DFT results

formula	space group	method	transition temperature Tc calculated with μ* set to 0.10 [K]	transition temperature Tc calculated with μ* set to 0.16 [K]
Ti2Ge	P-62m, No. 189	r²SCAN	0.00	0.00